PET-MAD-S 1.6 (machine-learned potential) gives K2AgBiSb2 [P-4m2] (remark: doubtful: it relaxed to a cell whose proportions differ from the given one's by over 8%) an elastic constant C44 of 7.67 GPa, a Poisson's ratio (Hill average) of 0.335, a longitudinal speed of sound in a polycrystal of 2.484 km/s, a transverse speed of sound in a polycrystal of 1.238 km/s and an elastic Debye temperature of 126.5 K.
SevenNet-0 (machine-learned potential) gives AlGaIn2S6 [R3] an elastic constant C44 of 9.53 GPa, a Poisson's ratio (Hill average) of 0.397, a longitudinal speed of sound in a polycrystal of 4.632 km/s, a transverse speed of sound in a polycrystal of 1.913 km/s and an elastic Debye temperature of 235.9 K.
PET-OMat-S (machine-learned potential) predicts that Ag3Al2Cu3 [R-3m] has an elastic constant C44 of 22.54 GPa.
PET-OMAD-S (machine-learned potential) gives SnGeSSe [R3m] an elastic constant C44 of 37.33 GPa, a Poisson's ratio (Hill average) of 0.266, a longitudinal speed of sound in a polycrystal of 3.802 km/s, a transverse speed of sound in a polycrystal of 2.148 km/s and an elastic Debye temperature of 250.8 K.